Within r²SCAN+rVV10, the band of the O-H stretch of OH bonded to Si (2 modes per cell) at the reacting site before the step O-H* + SiMe3(NEt2) → O-SiMe2(NEt2)* + CH4 on amorphous SiO₂ with a surface OH density of 4.1 nm⁻² (1.5 nm² cell) (remark: one small patch, and a learned potential made the glass) is found to have a mean length of the stretching bonds of 0.959 Å and a Cartesian force constant between the bond's two atoms (along the bond) of 50.8 eV/Å².

Within PBEsol, the band of the symmetric Hf-Cl stretch of Cl bonded to Hf (mixed with the motion of the slab's own bonds; one mode per cell) at the reacting site after the step O-H* + O-HfCl3* → (O)2HfCl2* + HCl (earlier: HfCl4 binds at O-H and loses Cl as HCl) on (2×1)-reconstructed Si(100) surface with each dimer capped by one OH and one H and all OH on the same side of the row (1.2 nm² cell) (remark: the product may have lower forms) is found to have a mean length of the stretching bonds of 2.327 Å.

Within HSE06-D3(BJ), the band of the antisymmetric Si-N stretch of NH bonded to two Si (mixed with the Si-O stretch of OH bonded to Si; one mode per cell) at the reacting site before the step O-H* + HfCl4 → O-HfCl3* + HCl on β-Si₃N₄(0001) covered with OH (6.0 nm⁻²) and NH (6.0 nm⁻²) (1.5 nm² cell) is found to have a mean length of the stretching bonds of 1.716 Å.